DFT (r2SCAN) predicts that Y3Pd2Al9 [Immm] has an incompressibility of 93 GPa.
DFT (r2SCAN) gives ScRu2Sn [P4/mmm] a number of electrons in occupied 3d states per Sc atom of 1.8, a scandium 3d band centre (filled states only, Fermi level at zero) of -2.20 eV, a number of electrons in occupied 4d states per Ru atom of 7.6, a ruthenium 4d band centre (filled states only, Fermi level at zero) of -1.88 eV, a number of electrons in occupied 5s states per Sn atom of 1.2 and a tin 5s band centre (filled states only, Fermi level at zero) of -8.38 eV.
DFT (r2SCAN) gives Ca3Mg7Al2 [R-3m] a ratio of absorption cross-section to particle volume for a small sphere suspended in water at wavelengths of 400 to 700 nm of 18 μm²/μm³ and a ratio of absorption cross-section to particle volume for a small sphere suspended in water at wavelengths of 700 to 1350 nm of 3.1 μm²/μm³.
DFT (r2SCAN) predicts that Mn2Co3Si [Cmmm] has an elastic stiffness constant C44 of 161 GPa, an elastic stiffness constant C55 of 165 GPa and an elastic stiffness constant C66 of 85.5 GPa.